Relaxed structures from a DFT study of the aqueous cleavage of the Si-O bond of Si(OSiH3)F2-OSiH3 (a cluster model of SiO2) by H3PO4; 2 further explicit waters

They can include metastable forms and fragments. Learned potentials proposed many of the starting structures.

The reactants' complex (2 F, 13 H, 8 O, 1 P and 3 Si atoms, singlet), relaxed in B3LYP-D4 in a continuum of water:
27
pbc="F F F"
F 0.244 1.896 1.08
Si -0.935 2.026 0.01
F -1.697 3.363 0.454
O -0.355 2.276 -1.447
Si 0.501 1.89 -2.812
O -1.939 0.8 0.132
Si -3.124 -0.092 0.871
O 0.835 -0.416 -0.807
P 0.12 -1.809 -0.751
O -0.852 -1.984 -1.846
O 1.367 -2.807 -0.8
O -0.558 -1.995 0.649
O 2.685 0.041 0.994
O 0.853 -1.226 2.661
H 0.343 3.04 -3.731
H 1.93 1.716 -2.477
H -0.058 0.674 -3.436
H -3.45 -1.24 0.004
H -4.314 0.778 1.026
H -2.66 -0.535 2.203
H 1.57 -0.242 -0.139
H -0.016 -1.704 1.467
H 1.144 -3.748 -0.691
H 2.884 0.983 1.118
H 3.542 -0.392 0.849
H 0.372 -0.581 3.204
H 1.566 -0.714 2.216

The products' complex (2 F, 13 H, 8 O, 1 P and 3 Si atoms, singlet), relaxed in B3LYP-D4 in a continuum of water:
27
pbc="F F F"
F -3.379 -1.245 -0.525
Si -1.869 -1.031 -0.08
F -1.666 -1.973 1.183
O -0.872 -1.444 -1.239
Si 0.244 -1.197 -2.447
O 1.727 -0.796 1.436
Si 2.296 -2.286 0.997
O -1.74 0.513 0.392
P -0.624 1.663 0.499
O 0.652 1.153 -0.067
O -1.24 2.903 -0.196
O -0.6 2.077 1.993
O 0.42 0.321 3.519
O -1.692 2.759 -2.712
H 1.598 -1.194 -1.859
H 0.097 -2.32 -3.397
H -0.042 0.09 -3.115
H 3.491 -2.167 0.126
H 2.658 -2.965 2.262
H 1.261 -3.075 0.285
H 0.971 -0.185 2.868
H 1.427 -0.114 0.779
H -1.392 2.842 -1.211
H -0.178 1.39 2.648
H 1.046 0.692 4.161
H -1.189 2.031 -3.116
H -1.403 3.556 -3.186

An intermediate (2 F, 13 H, 8 O, 1 P and 3 Si atoms, singlet), relaxed in B3LYP-D4 in a continuum of water:
27
pbc="F F F"
F -1.028 2.037 -0.881
Si -0.969 0.656 -0.021
F -2.288 1.203 0.914
O -0.009 0.558 1.341
Si -0.352 0.907 2.942
O -1.822 -0.669 -0.545
Si -3.402 -1.121 -0.25
O 2.278 -0.43 0.503
P 1.828 -0.399 -0.999
O 1.879 -1.81 -1.617
O 2.857 0.42 -1.805
O 0.421 0.172 -1.062
O 3.383 2.772 -1.011
O -0.42 -2.82 -1.697
H 0.905 0.621 3.67
H -0.709 2.334 3.098
H -1.435 0.036 3.447
H -4.344 -0.09 -0.741
H -3.618 -1.377 1.191
H -3.595 -2.376 -1.01
H 1.531 -0.091 1.074
H 3.818 2.773 -0.143
H -0.955 -2.086 -1.315
H 2.565 3.28 -0.881
H 3.068 1.374 -1.462
H 0.953 -2.304 -1.646
H -0.54 -3.57 -1.092

An intermediate (2 F, 13 H, 8 O, 1 P and 3 Si atoms, singlet), relaxed in B3LYP-D4 in a continuum of water:
27
pbc="F F F"
F -0.379 -0.994 2.155
Si 0.256 0.21 1.15
F 0.409 1.227 2.396
O 1.489 -0.725 0.627
Si 1.989 -2.303 0.726
O 0.974 1.542 0.057
Si 2.424 1.422 -0.827
O -3.074 -0.716 -0.864
P -1.899 0.289 -1.055
O -0.863 -0.331 -2.083
O -2.319 1.62 -1.541
O -1.187 0.334 0.336
O -2.597 -2.373 1.043
O -0.548 3.446 -0.51
H 2.352 -2.637 2.122
H 0.91 -3.2 0.253
H 3.173 -2.422 -0.151
H 2.544 2.749 -1.469
H 3.546 1.191 0.101
H 2.324 0.367 -1.851
H -2.919 -1.421 -0.131
H -0.635 -1.27 -1.955
H -1.301 2.939 -0.903
H -1.823 -1.989 1.502
H -2.303 -3.244 0.732
H -0.91 3.904 0.266
H 0.366 2.385 -0.127
